First-principles data

Q: What does r²SCAN+rVV10 give for AsGeY2 (R-3m)?
A: The principal plasma energy ratio ħω_p,mid/ħω_p,max is 1, the fraction of incident solar radiation absorbed by a flat surface is 52 %, the visible light transmission (VLT) at 10 nm film thickness is 49 %, the plasmonic figure of merit −ε′/ε″ at 633 nm is 0.09, the R(633 nm) is 43 % and the reflectance contrast between polarisations at 633 nm is 1 points.

Q: What does r²SCAN+rVV10 give for InSb4Te7 (P-3m1)?
A: The principal plasma energy ratio ħω_p,mid/ħω_p,max is 1, the fraction of incident solar radiation absorbed by a flat surface is 35 %, the visible light transmission (VLT) at 10 nm film thickness is 9 %, the plasmonic figure of merit −ε′/ε″ at 633 nm is 0.00, the R(633 nm) is 65 % and the reflectance contrast between polarisations at 633 nm is 3 points.

Task: estimate the r2SCAN meta-GGA result for SnTc2Ti3 (P4/mmm).
Answer: principal plasma energy ratio ħω_p,mid/ħω_p,max 1, fraction of incident solar radiation absorbed by a flat surface 42 %, visible light transmission (VLT) at 200 nm film thickness 0.00 %, plasmonic figure of merit −ε′/ε″ at 555 nm 0.00, R(555 nm) 59 % and reflectance contrast between polarisations at 555 nm 1 points

Task: estimate the r2SCAN meta-GGA result for MgSnSr (Pnma) (remark: only rough, in a semimetal).
Answer: principal plasma energy ratio ħω_p,mid/ħω_p,max 0.78

Task: estimate the r²SCAN+rVV10 result for Ba7In3O2 (Cmmm).
Answer: principal plasma energy ratio ħω_p,mid/ħω_p,max 0.97, fraction of incident solar radiation absorbed by a flat surface 52 %, visible light transmission (VLT) at 200 nm film thickness 0.00 %, plasmonic figure of merit −ε′/ε″ at 555 nm 0.08, R(555 nm) 48 % and reflectance contrast between polarisations at 555 nm 4 points

Q: What does r²SCAN+rVV10 give for Cd11Na3 (Immm)?
A: The principal plasma energy ratio ħω_p,mid/ħω_p,max is 0.86, the fraction of incident solar radiation absorbed by a flat surface is 22 %, the visible light transmission (VLT) at 10 nm film thickness is 25 %, the plasmonic figure of merit −ε′/ε″ at 633 nm is 1.15, the R(633 nm) is 77 % and the reflectance contrast between polarisations at 633 nm is 3 points.

Task: estimate the r²SCAN+rVV10 result for ZrCo3B2 (P6/mmm).
Answer: principal plasma energy ratio ħω_p,mid/ħω_p,max 0.43, fraction of incident solar radiation absorbed by a flat surface 39 %, visible light transmission (VLT) at 10 nm film thickness 22 %, plasmonic figure of merit −ε′/ε″ at 633 nm 0.22, R(633 nm) 62 % and reflectance contrast between polarisations at 633 nm 6 points

Task: estimate the r²SCAN+rVV10 result for Bi2Pd6Sn (I4mm).
Answer: principal plasma energy ratio ħω_p,mid/ħω_p,max 1, fraction of incident solar radiation absorbed by a flat surface 33 %, visible light transmission (VLT) at 10 nm film thickness 23 %, plasmonic figure of merit −ε′/ε″ at 633 nm 0.53, R(633 nm) 67 % and reflectance contrast between polarisations at 633 nm 8 points

Task: estimate the r2SCAN meta-GGA result for Cr4Cu3Te8 (Imm2).
Answer: principal plasma energy ratio ħω_p,mid/ħω_p,max 0.94, fraction of incident solar radiation absorbed by a flat surface 62 %, visible light transmission (VLT) at 10 nm film thickness 34 %, plasmonic figure of merit −ε′/ε″ at 633 nm 0.00, R(633 nm) 39 % and reflectance contrast between polarisations at 633 nm 3 points

Task: estimate the r2SCAN meta-GGA result for Ho5NiPb3 (P6_3/mcm).
Answer: principal plasma energy ratio ħω_p,mid/ħω_p,max 0.58, fraction of incident solar radiation absorbed by a flat surface 48 %, visible light transmission (VLT) at 10 nm film thickness 29 %, plasmonic figure of merit −ε′/ε″ at 300 nm 0.00, R(300 nm) 43 % and reflectance contrast between polarisations at 300 nm 1 points

Q: What does r²SCAN+D4 give for Ag13Cd3 (Amm2)?
A: The principal plasma energy ratio ħω_p,mid/ħω_p,max is 0.97 and the fraction of incident solar radiation absorbed by a flat surface is 10 %.

Q: What does r2SCAN meta-GGA give for CoPbSi (F-43m)?
A: The principal plasma energy ratio ħω_p,mid/ħω_p,max is 1, the fraction of incident solar radiation absorbed by a flat surface is 43 %, the visible light transmission (VLT) at 200 nm film thickness is 0.00 %, the plasmonic figure of merit −ε′/ε″ at 555 nm is 0.33, the R(555 nm) is 59 % and the reflectance contrast between polarisations at 555 nm is 0 points.